Simulation summary

Task: estimate the r²SCAN result for melt-quenched amorphous In0.35Sn0.35Al0.3Ox (remark: a learned potential made the glass).
Answer: dielectric constant κ (static) 13.5

Q: What does r²SCAN give for amorphous Ga50Sn29Zn21 oxide (remark: a learned potential made the glass)?
A: The dielectric constant κ (static) is 13.3.

Task: estimate the r²SCAN result for melt-quenched amorphous TaPbOx (Ta:Pb = 81:19) (remark: a learned potential made the glass).
Answer: dielectric constant κ (static) 20.7

Q: What does r²SCAN give for melt-quenched amorphous La0.72Ti0.19Nb0.09Ox (remark: a learned potential made the glass)?
A: The dielectric constant κ (static) is 25.0.

Task: estimate the r²SCAN result for amorphous Hf74Si18Mg8 oxide (remark: a learned potential made the glass).
Answer: dielectric constant κ (static) 16.3

Q: What does r²SCAN give for melt-quenched amorphous Ta0.49Al0.36Ge0.15Ox (remark: a learned potential made the glass)?
A: The dielectric constant κ (static) is 10.9.

Q: What does r²SCAN give for melt-quenched amorphous Zn0.69Al0.19In0.12Ox (remark: a learned potential made the glass)?
A: The dielectric constant κ (static) is 11.4.

Task: estimate the r²SCAN result for melt-quenched amorphous indium zinc oxide (In0.73Zn0.27O1.365) (remark: a learned potential made the glass).
Answer: dielectric constant κ (static) 14.8

Task: estimate the r²SCAN result for melt-quenched amorphous Si0.65B0.2P0.15Ox (remark: a learned potential made the glass).
Answer: dielectric constant κ (static) 3.88

Q: What does r²SCAN give for melt-quenched amorphous Si0.63Mg0.37Ox (remark: a learned potential made the glass)?
A: The dielectric constant κ (static) is 5.92.

Task: estimate the r²SCAN result for amorphous Hf80Al20 oxynitride with 46% N (remark: a learned potential made the glass).
Answer: dielectric constant κ (static) 21.6

Task: estimate the r²SCAN result for melt-quenched amorphous Si0.32Al0.28B0.2Zn0.2Ox (remark: a learned potential made the glass).
Answer: dielectric constant κ (static) 6.14

Task: estimate the r²SCAN result for amorphous Si59Li30B11 oxide (remark: a learned potential made the glass).
Answer: dielectric constant κ (static) 5.43

Q: What does r²SCAN give for amorphous Ge27S56Te17 (remark: a learned potential made the glass)?
A: The dielectric constant κ (static) is 8.29.

Task: estimate the r²SCAN result for melt-quenched amorphous SiNH (atomic ratio Si:N:H = 49:21:30, mass density 2.051 g cm⁻³) (remark: a learned potential made the glass).
Answer: dielectric constant κ (static) 9.03

Q: What does r²SCAN give for amorphous Al34Zn29Si20Ge17 oxide (remark: a learned potential made the glass)?
A: The dielectric constant κ (static) is 9.17.

Task: estimate the r²SCAN result for melt-quenched amorphous Al0.5Si0.3Zr0.2Ox (remark: a learned potential made the glass).
Answer: dielectric constant κ (static) 9.18

Q: What does r²SCAN give for melt-quenched amorphous Sn0.6Zn0.33Al0.07Ox (remark: a learned potential made the glass)?
A: The dielectric constant κ (static) is 14.4.

Task: estimate the r²SCAN result for amorphous Si59Ge28P13 oxide (remark: a learned potential made the glass).
Answer: dielectric constant κ (static) 4.34

Task: estimate the r²SCAN result for melt-quenched amorphous Ga0.33Si0.3Sn0.21Mg0.16Ox (remark: a learned potential made the glass).
Answer: dielectric constant κ (static) 8.65

Task: estimate the r²SCAN result for melt-quenched amorphous As–Sb–Se (9 at.% As, 36 at.% Sb and 55 at.% Se) (remark: a learned potential made the glass).
Answer: dielectric constant κ (static) 26.3

Q: What does r²SCAN give for amorphous Si59B41 oxide (remark: a learned potential made the glass)?
A: The dielectric constant κ (static) is 3.67.

Task: estimate the r²SCAN result for amorphous Sn63Ga14W14Hf9 oxide (remark: a learned potential made the glass).
Answer: dielectric constant κ (static) 14.2

Task: estimate the r²SCAN result for melt-quenched amorphous Nb0.71Ti0.19Ta0.1Ox (remark: a learned potential made the glass).
Answer: dielectric constant κ (static) 27.1

Task: estimate the r²SCAN result for amorphous Al55Si45 oxynitride with 29% N (remark: a learned potential made the glass).
Answer: dielectric constant κ (static) 7.40

Q: What does r²SCAN give for melt-quenched amorphous TaHfSiOx (Ta:Hf:Si = 78:13:9) (remark: a learned potential made the glass)?
A: The dielectric constant κ (static) is 14.8.

Task: estimate the r²SCAN result for melt-quenched amorphous Si0.65Ca0.35Ox (remark: a learned potential made the glass).
Answer: dielectric constant κ (static) 6.79

Task: estimate the r²SCAN result for melt-quenched amorphous Ba0.4B0.34Si0.26Ox (remark: a learned potential made the glass).
Answer: dielectric constant κ (static) 9.24

Q: What does r²SCAN give for melt-quenched amorphous aluminum barium oxynitride (Al0.56Ba0.44O0.884N0.264) (remark: a learned potential made the glass)?
A: The dielectric constant κ (static) is 13.2.

Q: What does r²SCAN give for melt-quenched amorphous silicon calcium oxynitride (Si0.68Ca0.32O0.609N0.714) (remark: a learned potential made the glass)?
A: The dielectric constant κ (static) is 9.68.

Q: What does r²SCAN give for melt-quenched amorphous SiPOx (Si:P = 87:13) (remark: a learned potential made the glass)?
A: The dielectric constant κ (static) is 3.94.

Q: What does r²SCAN give for amorphous Sn69In23Zn8 oxide (remark: a learned potential made the glass)?
A: The dielectric constant κ (static) is 15.1.